DFT results

Within optB88-vdW on rev-vdW-DF2 geometries, an ordered monolayer of the phosphonic acid C18H39O3P (R-PO(OH)2 → RPO3H* + ½ H2, R = octadecyl) on pristine Mo(110) (molecules packed at 4.77 per nm², 1 to a cell) (remark: not checked against measurements) is found to have an energy change per molecule on reaction of the gas with the uncoated surface (negative if energy is released) of -5.06 eV.